[r2SCAN+rVV10] C13H16FNO (space group P2_1, No. 4): electron mass (along a) = 2.5 m_e, electron mass (along b) = 17 m_e
[r2SCAN+U] CsCrF6 (space group R-3m, No. 166): electron mass (in the ab plane) = 16 m_e, electron mass (along c) = 20 m_e
[r2SCAN+rVV10] Cs3Tl3CuBr8 (space group C2/m, No. 12): electron mass (along b) = 31 m_e, electron mass (at 4° from a) = 34 m_e
[r2SCAN+rVV10] Ba3Sc2Sb4 (space group C2/m, No. 12): electron mass (at 3° from c) = 1.6 m_e, electron mass (along b) = 1.6 m_e, electron mass (at 3° from the normal to the bc plane) = 10 m_e
[r2SCAN+rVV10] Ba2ZnSb2 (space group Ibam): electron mass (along b) = 0.49 m_e, electron mass (along c) = 1.1 m_e, electron mass (along a) = 1.7 m_e
[r2SCAN+U] CrTiO3(OH) (space group Pmc2_1, No. 26): electron mass (along a) = 2.4 m_e, electron mass (along c) = 3.0 m_e, electron mass (along b) = 14 m_e
[r2SCAN] Li2CaTa2O7 (space group Cmcm): electron mass (along c) = 0.34 m_e, electron mass (along b) = 0.41 m_e
[r2SCAN+U+rVV10] Cs3SrCr2Cl9 (space group C2, No. 5): electron mass (at 12° from the normal to the bc plane) = 0.83 m_e, electron mass (at 12° from c) = 5.0 m_e, electron mass (along b) = 5.1 m_e
[r2SCAN] Ag6Cl5F (space group C2/m, No. 12): electron mass (at 3° from [10−1]) = 0.30 m_e, electron mass (across that direction) = 0.31 m_e
[r2SCAN] K2Li2SeS (space group P4mm): electron mass (in the ab plane) = 0.37 m_e, electron mass (along c) = 0.30 m_e
[r2SCAN+rVV10] Pb2SnCl6 (space group P4_2/mnm, No. 136): electron mass (in the ab plane) = 1.0 m_e, electron mass (along c) = 0.36 m_e
[r2SCAN+rVV10] C14H8Mn2N12W (space group P-1, No. 2): electron mass (at 2° from a) = 1.5 m_e, electron mass (at 10° from the normal to the ac plane) = 4.3 m_e
[r2SCAN+U+rVV10] RbCrBr3 (space group P-1): electron mass (at 14° from b) = 1.9 m_e, electron mass (at 14° from the normal to the ab plane) = 4.3 m_e
[r2SCAN+rVV10] Rb3AcPu2Te6 (space group C2/m): electron mass (along a) = 7.5 m_e, electron mass (along b) = 8.4 m_e
[r2SCAN+rVV10] Na3Y2ScTe6 (space group C2/m): electron mass (along b) = 0.48 m_e, electron mass (at 4° from a) = 0.51 m_e, electron mass (at 4° from the normal to the ab plane) = 0.81 m_e
[r2SCAN+rVV10] Si2C3H6Cl4 (space group P-1, No. 2): electron mass (at 18° from [1−1−1]) = 1.2 m_e, electron mass (at 11° from [11−1]) = 1.3 m_e, electron mass (at 12° from [101]) = 2.8 m_e
[r2SCAN+rVV10] SnCl4·3H2O (space group P2_1/c, No. 14): electron mass (along b) = 0.77 m_e, electron mass (at 10° from [10−1]) = 1.0 m_e, electron mass (at 24° from [101]) = 1.2 m_e
[r2SCAN] K3EuGe2O7 (space group P6_3/mmc, No. 194): electron mass (in the ab plane) = 7.7 m_e, electron mass (along c) = 5.3 m_e
[r2SCAN] beta-BiB3O6 (space group P21/c): electron mass (at 2° from a) = 3.9 m_e, electron mass (along b) = 5.2 m_e, electron mass (at 2° from the normal to the ab plane) = 29 m_e
[r2SCAN+U] Sr2GdWO6 (space group C2/m): electron mass (at 5° from the normal to the bc plane) = 0.62 m_e, electron mass (across that direction) = 1.2 m_e
[r2SCAN] LaCuSnS3 (space group P2_1/m, No. 11): electron mass (at 9° from c) = 0.67 m_e, electron mass (along b) = 0.99 m_e, electron mass (at 9° from the normal to the bc plane) = 1.4 m_e
[r2SCAN] KSbBrF3 (space group P-1): electron mass (at 8° from a) = 0.58 m_e, electron mass (at 14° from the normal to the ac plane) = 0.99 m_e, electron mass (at 13° from the normal to the ab plane) = 1.7 m_e
[r2SCAN+U] NaCrF6 (space group Pnma, No. 62): electron mass (along c) = 5.5 m_e, electron mass (along b) = 9.6 m_e
[r2SCAN] K6PaO6 (space group R-3): electron mass (in the ab plane) = 18 m_e, electron mass (along c) = 29 m_e
[r2SCAN+rVV10] Ag2Pb3Br8 (space group C2/m): electron mass (along b) = 0.37 m_e, electron mass (along c) = 0.40 m_e, electron mass (normal to the bc plane) = 4.0 m_e
[r2SCAN+rVV10] C12H12Cl2N2O3 (space group P-1): electron mass (at 10° from [11−1]) = 16 m_e
[r2SCAN+U] MgMn2(BO3)2 (space group R-3, No. 148): electron mass (in the ab plane) = 0.51 m_e, electron mass (along c) = 0.53 m_e
[r2SCAN+U+rVV10] C2H7MnO8P (space group P2_1/c, No. 14): electron mass (at 21° from [101]) = 6.8 m_e, electron mass (along b) = 24 m_e, electron mass (at 3° from [10−1]) = 25 m_e
[r2SCAN+U] Sr3CoRuO6 (space group C2/c, No. 15): electron mass (along b) = 4.6 m_e, electron mass (normal to the bc plane) = 4.6 m_e
[r2SCAN+rVV10] C13H11BrO2S (space group P-1, No. 2): electron mass (at 4° from b) = 1.8 m_e, electron mass (at 7° from [10−1]) = 12 m_e
[r2SCAN+rVV10] OsHCl6 (space group P-1, No. 2): electron mass (at 4° from c) = 2.6 m_e, electron mass (at 8° from b) = 7.0 m_e, electron mass (at 6° from the normal to the bc plane) = 17 m_e
[r2SCAN+U] Cs2UIBr5 (space group I4mm, No. 107): electron mass (in the ab plane) = 8.3 m_e, electron mass (along c) = 14 m_e